First-principles data

| Compound | Symmetry | Method | Remark | Largest atomic moment [μB] | Magnetisation [T] | Lead of parallel spins over the best other order [meV per magnetic atom] |
|---|---|---|---|---|---|---|
| Gd7Ni8SbO16 | #2 | r2SCAN | the magnetic order is undecided | 6.85 | 0.94 | -7 |